Se2 Sn1 Te2 Zn3 (#38); vdW-DF3-opt1; computed E$_g$: 0.38 eV